1. GaSb/AlSb grown on GaSb(110): HSE06 + SOC conduction band discontinuity ΔE_c (positive if higher in AlSb) 0.417 eV, valence band discontinuity ΔE_v (positive if higher in GaSb) 0.422 eV, calculated energy gap of GaSb 0.593 eV, calculated energy gap of AlSb 1.433 eV [expt.: the interface of GaSb with AlSb: conduction band offset = 0.5 eV (in size, superlattice, photoemission), valence band offset = 0.4 eV (in size, superlattice, photoemission)]
2. LaScO3/LaSc0.25In0.75O3 grown on NdScO3(001): a dielectric-dependent hybrid + SOC (remark: this method failed a lab check: barrier for electrons) conduction band discontinuity ΔE_c (positive if higher in LaSc0.25In0.75O3) -0.460 eV
3. In0.625Al0.375As0.3125P0.6875/Al0.6875Ga0.3125As grown on GaAs(001): HSE06 + SOC conduction band discontinuity ΔE_c (positive if higher in Al0.6875Ga0.3125As) 0.079 eV, valence band discontinuity ΔE_v (positive if higher in In0.625Al0.375As0.3125P0.6875) -0.023 eV, calculated energy gap of In0.625Al0.375As0.3125P0.6875 1.898 eV, calculated energy gap of Al0.6875Ga0.3125As 1.954 eV
4. In0.375Ga0.625As/In0.6875Ga0.3125As0.0625P0.9375 grown on GaAs(001): HSE06 + SOC conduction band discontinuity ΔE_c (positive if higher in In0.6875Ga0.3125As0.0625P0.9375) 0.283 eV, valence band discontinuity ΔE_v (positive if higher in In0.375Ga0.625As) 0.480 eV, calculated energy gap of In0.375Ga0.625As 0.823 eV, calculated energy gap of In0.6875Ga0.3125As0.0625P0.9375 1.586 eV
5. Na0.5Ag0.5NbO3/LaGa0.5In0.5O3 grown on KTa0.25Nb0.75O3(001): a dielectric-dependent hybrid + SOC (remark: this method failed a lab check: barrier for electrons) conduction band discontinuity ΔE_c (positive if higher in LaGa0.5In0.5O3) 2.133 eV
6. Hg0.375Zn0.625S0.6875Te0.3125/Zn0.5Cd0.5S grown on GaAs(001): HSE06 + SOC conduction band discontinuity ΔE_c (positive if higher in Zn0.5Cd0.5S) 0.329 eV, valence band discontinuity ΔE_v (positive if higher in Hg0.375Zn0.625S0.6875Te0.3125) 1.102 eV, calculated energy gap of Hg0.375Zn0.625S0.6875Te0.3125 1.134 eV, calculated energy gap of Zn0.5Cd0.5S 2.565 eV
7. Al0.375Ga0.625As/In0.375Al0.625As0.125P0.875 grown on GaAs(001): HSE06 + SOC conduction band discontinuity ΔE_c (positive if higher in In0.375Al0.625As0.125P0.875) -0.224 eV, valence band discontinuity ΔE_v (positive if higher in Al0.375Ga0.625As) 0.526 eV, calculated energy gap of Al0.375Ga0.625As 1.812 eV, calculated energy gap of In0.375Al0.625As0.125P0.875 2.114 eV
8. MgS/Hg0.4375Zn0.5625S on GaAs(110): HSE06 + SOC conduction band discontinuity ΔE_c (positive if higher in Hg0.4375Zn0.5625S) -1.589 eV, valence band discontinuity ΔE_v (positive if higher in MgS) -1.250 eV, calculated energy gap of MgS 4.532 eV, calculated energy gap of Hg0.4375Zn0.5625S 1.693 eV
9. Cd0.3125Mg0.6875Se/Hg0.1875Cd0.8125S0.625Se0.375 grown on InP(001): HSE06 + SOC conduction band discontinuity ΔE_c (positive if higher in Hg0.1875Cd0.8125S0.625Se0.375) -0.988 eV, valence band discontinuity ΔE_v (positive if higher in Cd0.3125Mg0.6875Se) -0.323 eV, calculated energy gap of Cd0.3125Mg0.6875Se 2.694 eV, calculated energy gap of Hg0.1875Cd0.8125S0.625Se0.375 1.383 eV
10. InAs/AlAs0.1875Sb0.8125 grown on GaSb(001): HSE06 + SOC conduction band discontinuity ΔE_c (positive if higher in AlAs0.1875Sb0.8125) 1.288 eV, valence band discontinuity ΔE_v (positive if higher in InAs) -0.110 eV, calculated energy gap of InAs 0.263 eV, calculated energy gap of AlAs0.1875Sb0.8125 1.441 eV
11. β-Al0.75Ga1.25O3/β-Al1.25Ga0.75O3 grown on β-Al1.5Ga0.5O3(−201): a dielectric-dependent hybrid + SOC conduction band discontinuity ΔE_c (positive if higher in β-Al1.25Ga0.75O3) 0.491 eV, calculated energy gap of β-Al0.75Ga1.25O3 6.102 eV, calculated energy gap of β-Al1.25Ga0.75O3 6.748 eV
12. KNbO3/KTaO3 grown on SrTiO3(001): a dielectric-dependent hybrid + SOC (remark: this method failed a lab check: barrier for electrons) conduction band discontinuity ΔE_c (positive if higher in KTaO3) 0.672 eV
13. ZnSe/Zn0.75Mg0.25Se on ZnSe(001): HSE06 + SOC conduction band discontinuity ΔE_c (positive if higher in Zn0.75Mg0.25Se) 0.037 eV, valence band discontinuity ΔE_v (positive if higher in ZnSe) 0.183 eV, calculated energy gap of ZnSe 2.323 eV, calculated energy gap of Zn0.75Mg0.25Se 2.543 eV
14. SrZr0.25Ti0.75O3/Ba0.5Pb0.5HfO3 grown on PrScO3(001): a dielectric-dependent hybrid + SOC (remark: this method failed a lab check: barrier for electrons) conduction band discontinuity ΔE_c (positive if higher in Ba0.5Pb0.5HfO3) 0.727 eV
15. Al0.5625Ga0.4375As0.3125P0.6875/GaAs grown on GaAs(001): HSE06 + SOC conduction band discontinuity ΔE_c (positive if higher in GaAs) -0.012 eV, valence band discontinuity ΔE_v (positive if higher in Al0.5625Ga0.4375As0.3125P0.6875) -0.514 eV, calculated energy gap of Al0.5625Ga0.4375As0.3125P0.6875 1.830 eV, calculated energy gap of GaAs 1.304 eV
16. InP/In0.8125Al0.1875As0.375P0.625 grown on InP(001): HSE06 + SOC conduction band discontinuity ΔE_c (positive if higher in In0.8125Al0.1875As0.375P0.625) 0.078 eV, valence band discontinuity ΔE_v (positive if higher in InP) -0.097 eV, calculated energy gap of InP 1.384 eV, calculated energy gap of In0.8125Al0.1875As0.375P0.625 1.365 eV